r²SCAN gives the (100) tetragonal BaGa2Ge2 surface (#139) (4.5 Å thick film) a surface energy of 0.64 J/m2.